Simulation summary

Crystal  Space group  System  Functional  Remark  Lattice constant a [Å]  Cell parameter along the c axis [Å]  Theoretical density [g cm⁻³]  Mean NN distance [Å]  Shortest bond length from V to its first coordination sphere [Å]  Longest V–neighbour distance in the first coordination sphere [Å]
Hf7V  P-6m2  -2% biaxial strain in the (0001) plane  GGA-PBEsol  doubtful  3.080  19.76  13.30  2.981  2.817  3.080